Computed values

LAK on r²SCAN geometries gives an O atom (bonded to 1 In, 1 Ga and 1 Zn; 2.87 Å from the defect) at an O vacancy holding two H (charge 0; as two H on metals; the missing O was bonded to 2 In, 1 Ga and 1 Zn; nearest metals In at 2.1 Å, Zn at 2.2 Å, Ga at 2.3 Å, In at 2.6 Å and Zn at 3.0 Å) in InGaZnO4 in the amorphous phase (remark: such values missed their lab check; a learned potential made the glass) a ¹⁷O quadrupolar coupling constant C_Q of 4.86 MHz. HSE06 on r²SCAN geometries gives an O atom (bonded to 2 In and 2 Ga at 1.86 to 2.45 Å) in non-crystalline In-Ga oxide of metal composition In:Ga = 2:1 (defect-free, quenched sample 2) (remark: such values missed their lab check; a learned potential made the glass) a ¹⁷O quadrupolar coupling constant C_Q of 4.65 MHz. r2SCAN predicts that an O atom (bonded to 1 In and 3 Zn; 3.33 Å from the defect) at interstitial H (charge +1; as a hydroxyl; nearest metals Zn at 2.2 Å, Ga at 2.5 Å, Ga at 2.8 Å, Zn at 2.8 Å and In at 3.0 Å) in amorphous In-Ga-Zn-O (In:Ga:Zn = 3:1:2) (remark: such values missed their lab check; a learned potential made the glass) has a ¹⁷O quadrupolar coupling constant C_Q of -2.12 MHz and an EFG tensor asymmetry of 0.75. HSE06 on r²SCAN geometries gives an O atom (bonded to 3 In; 3.46 Å from the defect) at an O vacancy (charge 0; the missing O was bonded to 2 In and 2 Zn; nearest metals In at 1.8 Å, Zn at 2.0 Å, Zn at 2.1 Å, In at 2.4 Å and Zn at 3.2 Å) in amorphous In-Ga-Zn-O (In:Ga:Zn = 3:1:1) (remark: such values missed their lab check; a learned potential made the glass) a ¹⁷O quadrupolar coupling constant C_Q of 6.29 MHz.